Calculated properties

optB88-vdW//rev-vdW-DF2 gives the surface reaction CH3C(CH)CH3_ads → CH3C(C)CH3_ads + H_ads on single-crystal Ru(10-11) (remark: the same calculation in rev-vdW-DF2 missed its lab check) a forward activation barrier from the adsorbed reactant of 0.16 eV.
r²SCAN+rVV10//rev-vdW-DF2 predicts that the reaction cod* → cyclo[CCH2CH2CHCHCH2CH2CH]* + H* on Ir(111) (cod: 1,5-cyclooctadiene) (remark: the same calculation in rev-vdW-DF2 missed its lab check) has a forward activation barrier from the adsorbed reactant of 0.09 eV and an E_a,app (from the gas-phase reactant) of -2.45 eV.
rev-vdW-DF2 gives the reaction cyclo[C(CHCH2)CHCHCHCHCH]* → cyclo[C(CHCH)CHCHCHCHCH]* + H* on Mo(110) (remark: this method missed its lab check) a forward activation barrier from the adsorbed reactant of 0.62 eV and an E_a,app (from the gas-phase reactant) of -3.42 eV.
rev-vdW-DF2 predicts that CH2OH(a) → CH2(a) + OH(a) at the Si-terminated NbSi2(10-12) surface (remark: this method missed its lab check) has a forward activation barrier from the adsorbed reactant of 0.76 eV.
optB88-vdW//rev-vdW-DF2 predicts that H atom transfer from adsorbed CH3CH2CH2CH2 to the Al-terminated RuAl(100) surface, leaving CH3CH2CH2CH* (remark: the same calculation in rev-vdW-DF2 missed its lab check) has a forward activation barrier from the adsorbed reactant of 1.95 eV.
rev-vdW-DF2 predicts that the reaction TiH(CH3)Cl2(a) → Ti(CH3)Cl2(a) + H(a) on Al-terminated γ-TiAl(110) (remark: this method missed its lab check) has a forward activation barrier from the adsorbed reactant of 0.49 eV.
r²SCAN+rVV10//rev-vdW-DF2 gives the reaction Al(N(CH3)2)F2* → AlF2* + N(CH3)2* on Al/Co-terminated CoAl(110) (remark: the same calculation in rev-vdW-DF2 missed its lab check; the slab's lower magnetic state isn't used) a forward activation barrier from the adsorbed reactant of 0.54 eV and an E_a,app (from the gas-phase reactant) of -1.88 eV.
r²SCAN+rVV10//rev-vdW-DF2 gives the reaction Al(C2H5)I* → Al(C2H5)* + I* on Al/Sc-terminated Al3Sc(111) (remark: the same calculation in rev-vdW-DF2 missed its lab check) a forward activation barrier from the adsorbed reactant of 0.02 eV.